[r²SCAN+rVV10] bare (111) face of copper, reaction HfCl4 → HfCl3* + Cl* at a full inhibitor layer of isopropanol (bound by iPrOH → C3H7O* + ½ H2; 3.4 per nm²), 1.48 nm² supercell (remark: includes a rearrangement of the surface; the inhibitors move aside, over an unknown barrier): Hf–Cl distance of the forming or breaking bond in the activated complex = 3.34 angstrom, Hf–Cu distance of the forming or breaking bond in the activated complex = 3.15 angstrom, Cl–Cu distance of the forming or breaking bond in the activated complex = 2.47 angstrom